Ge2N2O [#44] (uniaxial strain ε = +3% along [010]) was studied in PBE+D3, where its theoretical minimum direct band gap equals 2.800 eV.